DFT results

amorphous InGaZnO4 (cooled at 270 K/ps) by DD-RSH-CAM (Thomas-Fermi range) (remark: a learned potential made the glass; this method's gaps are too wide, to judge by measurements; larger cells give narrower gaps) -> calculated Eg (incl. band tails) 4.19 eV
amorphous In-Ga-O (In:Ga = 1:5) by DD-RSH-CAM (Thomas-Fermi range) (remark: a learned potential made the glass; this method's gaps are too wide, to judge by measurements; larger cells give narrower gaps) -> calculated Eg (incl. band tails) 5.06 eV